Calculated properties

Ca₃Ga₂O₆ [I4/mmm], external pressure of 6 GPa by r2SCAN+D3(BJ)-ATM -> calculated smallest direct gap 3.404 eV
SnSiO₄ [Pnc2] by PBEsol -> calculated smallest direct gap 2.511 eV